Simulation summary

| Crystal | Space group | Case | Method | Remark | Result | lab value |
|---|---|---|---|---|---|---|
| Ru3Pd | Pm-3m | - | PET-OMAD-S (machine-learned potential) | - | Hill-averaged shear modulus G_H 168.4 GPa; Hill-averaged Young's modulus 423.4 GPa; maximum zone-centre vibrational frequency of the computational cell 215.7 cm-1; mixing energy relative to Pd and Ru in the Fm-3m structure 179.0 meV per atom; polycrystalline Poisson's ratio ν (Hill average) 0.257; polycrystalline longitudinal elastic wave velocity v_l 6.416 km s⁻¹ | - |
| WCoAl | P3112 | (0001) surface, 8.5 Å film | DFT-LDA | - | mean NN distance 2.468 Å; film thickness (nucleus to nucleus) 7.106 Å; smallest interatomic separation 2.391 Å | - |
| zinc-blende SiC | - | - | HSE03 | - | calculated VBM–CBM gap 2.04 eV | band gap 2.39 eV (3C) |
| ordered PdSi0.5Ge0.5 | P2_1 | (001) surface plane, 21.4 Å thin film | r²SCAN | - | DOS within ~0.2 eV of E_F 0.341 states/eV per atom | - |
| Ni3PtPd2Au2 intermetallic | Fmm2 | - | GGA-PBE | - | formation energy from the elements 0.08 eV per atom | - |
| LiY3S3Te2 | P-62m | - | GGA-PBEsol | - | maximum zone-centre vibrational frequency of the computational cell 449.8 cm-1 | - |
| ordered Zr0.5Ti0.5N | R-3m | - | GGA-PBE | - | DOS within ~0.4 eV of E_F 0.395 states/eV per atom | - |
| ordered KCl0.5Br0.5 | R-3m | substitutional Se on the Cl site (Se_Cl), Se doping level: 25% | DFT-LDA | - | total spin moment m_s of the cell 1 μ_B; highest spin magnetic moment among all atomic sites 0.473 μ_B | - |
| WSSe | R3m | 2D slab, thickness of 2 layers | PBE+D3(BJ) | doubtful | ionisation energy 4.25 eV | - |
| ordered Ta0.6Nb0.4C | R-3m | neutral Ta monovacancy (V_Ta) (site 1 of 2), relative to the pure elements, supercell of 40 atoms | SevenNet-l3i5 (machine-learned potential) | - | formation enthalpy 4.04 eV | - |
| barium silicide (BaSi) | Cmcm | (100) surface plane, 12.3 Å thin film | r2SCAN+SOC | doubtful: it includes the strain energy of another functional's geometry | surface formation energy 0.90 J/m2 | - |
| TaRuCoAl intermetallic | P4mm | (110) surface plane, 4.4 Å thin film | MACE-MPA-0 (machine-learned potential) | - | surface formation energy 2.00 J/m2 | - |
| TaAsP | C2/m | - | r²SCAN | - | cell volume per atom 17.1 Å^3/atom | - |
| Ta2WMo2C5 | P3m1 | Fe substituting for W, 1 in 4 | rSCAN | - | DOS within ~0.4 eV of E_F 0.360 states/eV per atom | - |
| vanadium molybdenum nitride (VMo3N4) | P-3m1 | neutral B at an interstitial site (B_i), supercell size: 32 atoms | vdW-DF-C09 | - | DOS within ~0.4 eV of E_F 0.464 states/eV per atom | - |
| Ru3Ga intermetallic | I4/mmm | - | GGA-PBEsol | - | DOS within ~0.2 eV of E_F 1.169 states/eV per atom; average Fermi velocity 3.512 10⁵ m/s | - |